First-principles data

With transition-state theory on optB88-vdW//r²SCAN+rVV10, we obtain for the reaction CH3S* + H* → MeSH at a full inhibitor layer of methanethiol (bound by MeSH + OH* → CH3S* + H2O; 3.3 per nm²) on amorphous HfO2 with 6.7×10¹⁴ OH/cm² (1.19 nm² cell) (remark: r2SCAN+rVV10 missed its lab check on layers' densities and losses; one patch of a glass that a learned potential made; with estimated vibrations) a Arrhenius activation energy of desorption of the gaseous product (250 °C) of 1.27 eV and a log10 of the rate constant of desorption of the gaseous product in s⁻¹ (250 °C) of 4.7. Calculations on TiN(100) slab with N/Ti termination and a NH adsorbate layer (1.07 nm² cell) with r²SCAN+rVV10//rev-vdW-DF2 (remark: not checked against measurements; lies above a mixture of thinner and denser layers in rev-vdW-DF2) yield a mean formation energy per adsorbate (5.6 per nm², against NH3(g) and H2(g)) of 0.77 eV.